Simulation summary

## monoclinic (P21/c) ZrO2 with La on 12.5% of the cation sites, Ge on 6.25% of the cation sites and compensating vacancies on 3.12% of the O sites, stress-free, one quasi-random Zr26La4Ge2O62 cell
r²SCAN+rVV10 results
mean Bader charge of La: 2.15 e
mean Bader charge of Zr: 2.67 e
mean Bader charge of Ge: 2.49 e
mean Bader charge of O: -1.34 e

## 12.5 cat.% La + 6.25 cat.% Si co-doped tetragonal ZrO₂ (P42/nmc) with compensating O vacancies on 3.12% of O sites, σ = 0, single SQS configuration, Zr₂₆La₄Si₂O₆₂
r²SCAN+rVV10 results
remark: the tetragonal cell is distorted, and is tetragonal only on average
mean Bader charge of La: 2.15 e
mean Bader charge of Zr: 2.69 e
mean Bader charge of Si: 3.31 e
mean Bader charge of O: -1.37 e

## HfO₂ (polar orthorhombic, No. 29) doped with La and Ta on 6.25% and 6.25% of the cation sites respectively, (001) film, equibiaxial strain -2%, one SQS realization, cell contents Hf₂₈La₂Ta₂O₆₄
r²SCAN+rVV10 results
mean Bader charge of La: 2.14 e
mean Bader charge of Hf: 2.72 e
mean Bader charge of Ta: 3.04 e
mean Bader charge of O: -1.35 e

## O-deficient, La-doped monoclinic ZrO₂ (P21/c), 6.25% of cation sites holding La and 1.56% of O sites empty for charge neutrality, epitaxially strained to the (111) plane of the polar phase at +2% biaxial strain, in its own lowest-energy orientation, single Zr₃₀La₂O₆₃ SQS
r²SCAN+rVV10 results
mean Bader charge of La: 2.13 e
mean Bader charge of Zr: 2.67 e
mean Bader charge of O: -1.34 e

## m-Hf₀.₅Zr₀.₅O₂ (space group P21/c) with substitutional La at 6.25% and Sc at 6.25% of cation sites plus charge-compensating vacancies at 3.12% of O sites, σ = 0, single SQS configuration, Hf₁₄Zr₁₄La₂Sc₂O₆₂
r²SCAN+rVV10 results
mean Bader charge of La: 2.15 e
mean Bader charge of Hf: 2.71 e
mean Bader charge of Zr: 2.68 e
mean Bader charge of Sc: 2.11 e
mean Bader charge of O: -1.35 e

## O-deficient, La-doped monoclinic HfO₂ (P21/c), 6.25% of cation sites holding La and 1.56% of O sites empty for charge neutrality, epitaxially strained to the (001) plane of the polar phase at -3% biaxial strain, in its own lowest-energy orientation, single Hf₃₀La₂O₆₃ SQS
r²SCAN+rVV10 results
mean Bader charge of La: 2.12 e
mean Bader charge of Hf: 2.70 e
mean Bader charge of O: -1.36 e

## tetragonal (P42/nmc) HfO2 with La on 12.5% of the cation sites and Ta on 12.5% of the cation sites, stress-free, one quasi-random Hf24La4Ta4O64 cell
r²SCAN+rVV10 results
remark: the tetragonal cell is distorted, and is tetragonal only on average
mean Bader charge of La: 2.16 e
mean Bader charge of Hf: 2.73 e
mean Bader charge of Ta: 3.00 e
mean Bader charge of O: -1.35 e

## O-deficient, La-doped monoclinic ZrO₂ (P21/c), 12.5% of cation sites holding La and 3.12% of O sites empty for charge neutrality, epitaxially strained to the (001) plane of the polar phase at 0% biaxial strain, in its own lowest-energy orientation, single Zr₂₈La₄O₆₂ SQS
r²SCAN+rVV10 results
mean Bader charge of La: 2.15 e
mean Bader charge of Zr: 2.67 e
mean Bader charge of O: -1.34 e

## lanthanum and niobium co-doped tetragonal-phase ZrO₂ (P42/nmc), at 6.25% and 6.25% of cation sites, respectively, σ = 0, single SQS configuration, Zr₂₈La₂Nb₂O₆₄
r²SCAN+rVV10 results
mean Bader charge of La: 2.16 e
mean Bader charge of Zr: 2.69 e
mean Bader charge of Nb: 2.83 e
mean Bader charge of O: -1.33 e

## antipolar orthorhombic (Pbca) ZrO₂ where La occupies 6.25% of the cation sites and the O sublattice has 1.56% compensating and 1.56% uncompensated vacancies, σ = 0, single SQS configuration, Zr₃₀La₂O₆₂
r²SCAN+rVV10 results
mean Bader charge of La: 2.04 e
mean Bader charge of Zr: 2.65 e
mean Bader charge of O: -1.35 e

## P21/c Hf₀.₅Zr₀.₅O₂ with 12.5% of the cations replaced by La and 12.5% by Ta, σ = 0, single SQS configuration, Hf₁₂Zr₁₂La₄Ta₄O₆₄
r²SCAN+rVV10 results
mean Bader charge of La: 2.13 e
mean Bader charge of Hf: 2.72 e
mean Bader charge of Zr: 2.68 e
mean Bader charge of Ta: 3.02 e
mean Bader charge of O: -1.33 e

## lanthanum-doped Hf₀.₅Zr₀.₅O₂ in the polar Pca2_1 phase, La on 6.25% of cation sites with compensating V_O on 1.56% of O sites, epitaxially strained to the (111) plane of the polar phase at 0% biaxial strain, in its own lowest-energy orientation, single Hf₁₅Zr₁₅La₂O₆₃ SQS
r²SCAN+rVV10 results
mean Bader charge of La: 2.14 e
mean Bader charge of Hf: 2.73 e
mean Bader charge of Zr: 2.68 e
mean Bader charge of O: -1.36 e

## ZrO₂ (polar orthorhombic, Pca2_1) co-doped with La on 6.25% and Y on 6.25% of cation sites, with charge-compensating vacancies on 3.12% of the O sublattice, σ = 0, single SQS configuration, Zr₂₈La₂Y₂O₆₂
r²SCAN+rVV10 results
remark: the polar phase is strongly distorted
mean Bader charge of La: 2.15 e
mean Bader charge of Zr: 2.68 e
mean Bader charge of Y: 2.25 e
mean Bader charge of O: -1.35 e

## tetragonal (P42/nmc) HfO2 with La on 6.25% of the cation sites and Nb on 6.25% of the cation sites, clamped to the polar phase's (001) plane at -2% biaxial strain, in its own lowest orientation, one quasi-random Hf28La2Nb2O64 cell
r²SCAN+rVV10 results
remark: the tetragonal cell is distorted, and is tetragonal only on average
mean Bader charge of La: 2.16 e
mean Bader charge of Hf: 2.73 e
mean Bader charge of Nb: 2.84 e
mean Bader charge of O: -1.35 e

## 6.25 cat.% La + 3.12 cat.% Si co-doped tetragonal Hf₀.₅Zr₀.₅O₂ (P42/nmc) with compensating O vacancies on 1.56% of O sites, σ = 0, single SQS configuration, Zr₁₅Hf₁₄La₂SiO₆₃
r²SCAN+rVV10 results
mean Bader charge of La: 2.16 e
mean Bader charge of Hf: 2.73 e
mean Bader charge of Zr: 2.69 e
mean Bader charge of Si: 3.31 e
mean Bader charge of O: -1.37 e

## m-Hf₀.₅Zr₀.₅O₂ (space group P21/c) with substitutional La at 6.25% and Ti at 3.12% of cation sites plus charge-compensating vacancies at 1.56% of O sites, σ = 0, single SQS configuration, Zr₁₅Hf₁₄La₂TiO₆₃
r²SCAN+rVV10 results
mean Bader charge of La: 2.15 e
mean Bader charge of Hf: 2.72 e
mean Bader charge of Zr: 2.68 e
mean Bader charge of Ti: 2.31 e
mean Bader charge of O: -1.35 e

## vacancy-compensated antipolar Pbca-HfO₂ (6.25 cation% La, 3.12 cation% Ce, 1.56% of O sites vacant), σ = 0, single SQS configuration, Hf₂₉La₂CeO₆₃
r²SCAN+rVV10 results
mean Bader charge of La: 2.14 e
mean Bader charge of Hf: 2.73 e
mean Bader charge of Ce: 2.41 e
mean Bader charge of O: -1.36 e

## lanthanum and tantalum co-doped tetragonal-phase Hf₀.₅Zr₀.₅O₂ (P42/nmc), at 6.25% and 6.25% of cation sites, respectively, σ = 0, single SQS configuration, Hf₁₄Zr₁₄La₂Ta₂O₆₄
r²SCAN+rVV10 results
mean Bader charge of La: 2.16 e
mean Bader charge of Hf: 2.73 e
mean Bader charge of Zr: 2.70 e
mean Bader charge of Ta: 3.00 e
mean Bader charge of O: -1.35 e

## P21/c monoclinic Hf₀.₅Zr₀.₅O₂ with cation-site La (6.25%) and anion-site F (3.12%), σ = 0, single SQS configuration, Hf₁₅Zr₁₅La₂O₆₂F₂
r²SCAN+rVV10 results
mean Bader charge of La: 2.16 e
mean Bader charge of Hf: 2.72 e
mean Bader charge of Zr: 2.68 e
mean Bader charge of O: -1.35 e
mean Bader charge of F: -0.80 e

## polar orthorhombic (Pca21) ZrO2 with La on 6.25% of the cation sites, Si on 3.12% of the cation sites and compensating vacancies on 1.56% of the O sites, stress-free, one quasi-random Zr29La2SiO63 cell
r²SCAN+rVV10 results
mean Bader charge of La: 2.16 e
mean Bader charge of Zr: 2.69 e
mean Bader charge of Si: 3.30 e
mean Bader charge of O: -1.36 e

## antipolar o-HfO₂ (Pbca) with 6.25% La cation substitution compensated by 1.56% vacancies on the O sublattice, σ = 0, single SQS configuration, Hf₃₀La₂O₆₃
r²SCAN+rVV10 results
mean Bader charge of La: 2.13 e
mean Bader charge of Hf: 2.73 e
mean Bader charge of O: -1.36 e

## polar orthorhombic (Pca21) HfO2 with La on 6.25% of the cation sites and F on 3.12% of the anion sites, stress-free, one quasi-random Hf30La2O62F2 cell
r²SCAN+rVV10 results
mean Bader charge of La: 2.17 e
mean Bader charge of Hf: 2.73 e
mean Bader charge of O: -1.36 e
mean Bader charge of F: -0.81 e

## polar orthorhombic (Pca21) HfO2 with La on 18.8% of the cation sites and compensating vacancies on 4.69% of the O sites, stress-free, one quasi-random Hf26La6O61 cell
r²SCAN+rVV10 results
remark: the polar phase is strongly distorted
mean Bader charge of La: 2.14 e
mean Bader charge of Hf: 2.71 e
mean Bader charge of O: -1.37 e

## ZrO₂ (polar orthorhombic, Pca2_1) co-doped with La on 6.25% and Gd on 6.25% of cation sites, with charge-compensating vacancies on 3.12% of the O sublattice, σ = 0, single SQS configuration, Zr₂₈La₂Gd₂O₆₂
r²SCAN+rVV10 results
remark: the polar phase is strongly distorted
mean Bader charge of La: 2.14 e
mean Bader charge of Zr: 2.68 e
mean Bader charge of Gd: 2.21 e
mean Bader charge of O: -1.35 e